Computed values

Formula, Space group, Case, Functional, Result
Sc5Se4S, Immm, -, r2SCAN+SOC, density of states within about 0.4 eV of the Fermi level 0.609 states/eV per atom
ScHf2Pt2, P4/mbm, -, r2SCAN+SOC, density of states within about 0.4 eV of the Fermi level 0.841 states/eV per atom
Cd2Rb3KCl4Br4, Amm2, -, HSEsol, calculated band gap 3.9 eV
(101) Sn2Ir2Ba surface, I4/mmm, 8.3 Å film, r²SCAN, work function 3.6 eV